Calculated properties

With r2SCAN+rVV10, we obtain for trigonal Rb3CaPb2Br9 [P-3m1] a closest Ca–Br contact distance of 2.82 Å, a closest Pb–Br contact distance of 2.92 Å and a closest Rb–Br contact distance of 3.87 Å.

With r2SCAN+rVV10, we obtain for CuGa2Se3Cl [Cm] a closest Ga–Cl contact distance of 2.22 Å, a closest Cu–Se contact distance of 2.35 Å and a closest Ga–Se contact distance of 2.39 Å.

With r2SCAN+rVV10, we obtain for K2Ho2PaSe6 [C2/m] a closest Ho–Se contact distance of 2.85 Å, a closest Pa–Se contact distance of 2.86 Å and a closest K–Se contact distance of 3.28 Å.

Calculations on hexagonal Zr3Ir2Sn3 [P-62m] with r²SCAN yield a closest Zr–Ir contact distance of 2.85 Å and a closest Ir–Sn contact distance of 2.88 Å.